Simulation summary

Compound & Space group & Method & Calculated maximum gap around the Fermi energy [eV] & Calculated energy gap between occupied and unoccupied states [eV] \\
\hline
MgAg2MnO4 & P2/m & r²SCAN & 0.572 & 0.572 \\